formula; case; theory; remark; reactive adsorption energy from the gas (negative if exothermic) [eV]
SiMe2Cl2 adsorbed on bare Si(100), with buckled dimers (p(2×2)); coverage 0.85 per nm², reacted: split into SiC2H6Cl (on Si) and Cl (on Si), 1 Si-Cl bond opened; r2SCAN+rVV10; "this method missed its lab check; other products may be lower"; -2.42
ClF3 on an AlN(0001) slab with NH2 on three out of four top Al atoms and NH3 on the others; coverage 1.00 per nm², reacted: split into F2Cl (unbound) and F (on H), 1 Cl-F bond opened; ωB97M-V//r2SCAN+rVV10; "not checked against measurements; the slab has an unscreened polarization field; other products may be lower"; -3.60
SiH3(NMe2) adsorbed on Ge(100)-(2×1), with one OH and one H on each dimer, and every OH on the same side of the row; coverage 0.78 per nm², reacted: SiC2H10NO (with OH from the surface, on Ge); HSE06-D3//r2SCAN+rVV10; "not checked against measurements; other products may be lower"; -0.95
ClF3 adsorbed on bare bixbyite In2O3(111); coverage 0.56 per nm², reacted: split into F2Cl (on In and O) and F (on In), 1 Cl-F bond opened; rev-vdW-DF2//r2SCAN+rVV10; "not checked against measurements; other products may be lower"; -3.54
COS adsorbed on bare Co(0001); coverage 1.19 per nm², reacted: split into CO (on Co) and S (on Co), 1 S-C bond opened; rev-vdW-DF2; "the same calculation in r2SCAN+rVV10 missed its lab check; other products may be lower"; -3.24
atomic F adsorbed on hydroxylated α-Al2O3(0001), with 15.3 bridging OH per nm²; coverage 0.73 per nm², reacted: HF (with H from the surface, unbound); ωB97M-V//r2SCAN+rVV10; "not checked against measurements; other products may be lower"; -1.49
HF adsorbed on bare amorphous HfO2; coverage 0.84 per nm², reacted: split into F (on Hf) and H (on O), 1 F-H bond opened; rev-vdW-DF2//r2SCAN+rVV10; "not checked against measurements; one small patch, and a learned potential made the glass; other products may be lower"; -2.57
SiH3(NMe2) adsorbed on bare Ta(110); coverage 0.81 per nm², reacted: split into SiC2H6N (on Ta) and 3 × H (on Ta), 2 Si-H and 1 C-H bonds opened; r2SCAN+rVV10; "this method missed its lab check; other products may be lower"; -5.61
Br2 adsorbed on bare cubic TaN(100), distorted; coverage 0.65 per nm², reacted: split into 2 × Br (on Ta), 1 Br-Br bond opened; vdW-DF2; "the same calculation in r2SCAN+rVV10 missed its lab check; the clean slab has a lower form in this method; the thin slab distorts; the surface is metastable, as it has a lower form"; -4.85
SiMe3(NHSiMe3) adsorbed on bare Ru(0001); coverage 0.99 per nm², reacted: split into Si2C5H16N (on Ru) and CH3 (on Ru), 1 Si-C bond opened; r2SCAN+rVV10; "this method missed its lab check; other products may be lower"; -1.92
atomic N adsorbed on bare rutile SnO2(110); coverage 0.78 per nm², reacted: NO (with O from the surface, on Sn); rev-vdW-DF2//r2SCAN+rVV10; "not checked against measurements; depends on the slab's thickness; other products may be lower"; -2.71
XeF2/a-SiO2 with 4.1 surface Si-CH3 groups per nm²; coverage 0.69 per nm², reacted: split into Xe (unbound), CH3F (with CH3 from the surface, unbound) and F (on Si), 2 Xe-F bonds opened; HSE06-D3//r2SCAN+rVV10; "not checked against measurements; one small patch, and a learned potential made the glass; other products may be lower"; -6.62
HF on hydroxylated w-ZnO(0001) with 5.6 bridge-bonded OH per nm²; coverage 0.92 per nm², reacted: split into F (on Zn) and H (on O), 1 F-H bond opened; HSE06-D3//r2SCAN+rVV10; "not checked against measurements; the slab has an unscreened polarization field; other products may be lower"; -1.71
PCl3 adsorbed on bare Ir(111); coverage 0.98 per nm², reacted: split into PCl (on Ir) and 2 × Cl (on Ir), 2 P-Cl bonds opened; vdW-DF2; "the same calculation in r2SCAN+rVV10 missed its lab check; other products may be lower"; -2.51
RuO4 on H-terminated 4H-SiC(0001), all top-layer Si dangling bonds capped by H; coverage 1.02 per nm², reacted: split into RuO (on C and Si) and 3 × OH (with H from the surface, on Si), 3 Ru-O bonds opened; HSE06-D3//r2SCAN+rVV10; "not checked against measurements; other products may be lower"; -6.05
XeF2 adsorbed on the amorphous InGaZnO4 surface carrying 6.9 OH per square nanometre; coverage 0.86 per nm², reacted: split into Xe (unbound), F (on Ga and Zn) and F (on Ga), 2 Xe-F bonds opened; ωB97M-V//r2SCAN+rVV10; "not checked against measurements; one small patch, and a learned potential made the glass; the surface is metastable, as it has a lower form; other products may be lower"; -1.08